Simulation summary

Calculations on solid Y(hfac)3(C4H6N2)2 (C4H6N2 has SMILES Cn1ccnc1) (hypothetical molecular crystal isostructural with the Dy analogue, space group C2/c, 2 f.u. per primitive cell, ordered approximation to a disordered crystal) with rev-vdW-DF2 (remark: this method missed its lab check on differences between like compounds) yield a zero-point energy difference (gas − solid) of -6.8 kJ/mol.
Calculations on solid Cr(C10H9)2 (C10H9 has SMILES Cc1cc2cccc[c-]2c1) (P21/c molecular crystal with 2 formula units in the primitive unit cell) with rev-vdW-DF2 (remark: this method missed its lab check on differences between like compounds) yield a zero-point energy difference (gas − solid) of -3.4 kJ/mol.